* Mg5ZnO6 (Cm), neutral Mg vacancy defect (site 4 of 5), supercell of 36 atoms: GGA-PBEsol average outward movement of the atoms coordinating the defect site 0.174 angstrom, displacement d_max of the most displaced host atom 0.229 angstrom